Calculated properties

formula; system; theory; remark; free-surface segregation energy, ΔE_seg^FS, relative to substitutional solute in bulk Mo, for the lowest-energy site on either fracture surface (negative = segregation favored) [eV]
P at the Σ19 (116)[1-10] symmetric tilt grain boundary in bcc Mo; solute coverage of one atom per 0.61 nm²; DFT (r2SCAN); not checked against measurements; -3.38